Simulation summary

Calculations on lanthanum yttrium oxide (P3m1) (+1.2% equibiaxial strain in (0001)) with TPSS (remark: doubtful) yield an orientationally averaged effective hole mass (harmonic average) of 1.191 m_e. Calculations on GeBi₃SbTe₇ (P3m1) (under 1 GPa pressure) with DFT (PBE) (remark: doubtful: the gap is so narrow that the bands may be inverted) yield an orientationally averaged effective hole mass (harmonic average) of 0.052 m_e. With DFT (PBEsol), we obtain for sodium lanthanum titanate (Amm2) (+2.4% equibiaxial strain in (010)) (remark: doubtful) an orientationally averaged effective hole mass (harmonic average) of 1.299 m_e. With AM05, we obtain for ScBi₂AlO₆ (R3) (under biaxial strain of +3% in the (0001) plane, other dimensions fixed) an orientationally averaged effective hole mass (harmonic average) of 3.284 m_e. Calculations on Cs₂HgSe (Fm3̄m) with DFT (PBEsol) yield an orientationally averaged effective hole mass (harmonic average) of 0.874 m_e, an arithmetic mean of the Voigt and Reuss shear moduli of 8.27 GPa, a Hill-averaged Young's modulus of 21.24 GPa, an elastic stiffness coefficient c11 of 22.17 GPa and an elastic stiffness coefficient c12 of 13.49 GPa. With r2SCAN meta-GGA, we obtain for KNaH₄N₂ (Pm) (remark: doubtful) an orientationally averaged effective hole mass (harmonic average) of 1.517 m_e. With DFT (PBEsol), we obtain for InAlN₂ (P3m1) (under biaxial strain of +1% in the (0001) plane, other dimensions fixed) an orientationally averaged effective hole mass (harmonic average) of 0.390 m_e, an elastic strain energy of 2.891 meV per atom and a ⟨σ∥⟩ (tension positive) of 3.595 GPa. Calculations on hafnium silicate (Cmmm) with DFT-LDA yield an orientationally averaged effective hole mass (harmonic average) of 1.638 m_e. Calculations on Ge₄SSe₂Te (Pm) (-0.75% [010] uniaxial strain) with DFT-LDA yield an orientationally averaged effective hole mass (harmonic average) of 0.297 m_e. Calculations on O3-type sodium cobalt oxide with SCAN yield an orientationally averaged effective hole mass (harmonic average) of 3.651 m_e. With PBE+D3(BJ), we obtain for W₄Se₇Te (Cm) (-2.4% equibiaxial strain in (100)) (remark: doubtful) an orientationally averaged effective hole mass (harmonic average) of 0.594 m_e. Calculations on antimony trisulfide (P6₁) (under 2 GPa pressure) with DFT-LDA yield an orientationally averaged effective hole mass (harmonic average) of 1.868 m_e. Calculations on Cu₂InScO₄ (P3̄m1) (-0.75% equibiaxial strain in (112̄0)) with DFT (PBE) (remark: doubtful) yield an orientationally averaged effective hole mass (harmonic average) of 2.430 m_e. With PBE+D3(BJ), we obtain for Hf₃SnS₈ (P3̄m1) (under biaxial strain of +3% in the (0001) plane, other dimensions fixed) an orientationally averaged effective hole mass (harmonic average) of 0.772 m_e and a ⟨σ∥⟩ (tension positive) of 4.528 GPa. Calculations on SnGeSi14 (P-42m) with vdW-DF-C09 (remark: doubtful: the gap is so narrow that the bands may be inverted) yield an orientationally averaged effective hole mass (harmonic average) of 0.218 m_e. With DFT-LDA, we obtain for GaAl₂N₃ (P3m1) (under biaxial strain of -3% in the (0001) plane, other dimensions fixed) an orientationally averaged effective hole mass (harmonic average) of 0.694 m_e. Calculations on HfSi₃O₈ (C2/m) with DFT (PBE) yield an orientationally averaged effective hole mass (harmonic average) of 1.520 m_e. Calculations on GaAl₅P₆ (Cm) with PBE+D3(BJ) yield an orientationally averaged effective hole mass (harmonic average) of 0.403 m_e. With DFT (PBEsol), we obtain for InGa₂AlO₆ (R3) ([0001], [112̄0] shear strain component = +1.12%) (remark: doubtful) an orientationally averaged effective hole mass (harmonic average) of 1.842 m_e. With DFT (PBE), we obtain for tetragonal rutile tin dioxide an orientationally averaged effective hole mass (harmonic average) of 1.503 m_e. With DFT (PBEsol), we obtain for Mg₂SnGeO₆ (R3) (-1.6% [11̄00] uniaxial strain) (remark: doubtful) an orientationally averaged effective hole mass (harmonic average) of 1.732 m_e. With DFT-LDA, we obtain for vacancy-ordered double perovskite Cs2TeCl6 (Fm-3m) (+2% biaxial strain in the (001) plane) (remark: doubtful) an orientationally averaged effective hole mass (harmonic average) of 2.416 m_e. Calculations on TaSbO5 (Amm2) with DFT (PBE) yield an orientationally averaged effective hole mass (harmonic average) of 2.034 m_e and an ω_max(Γ) of the simulation cell of 961.3 1/cm. With DFT (PBE), we obtain for YSc2In2N5 (Immm) (remark: doubtful) an orientationally averaged effective hole mass (harmonic average) of 0.479 m_e.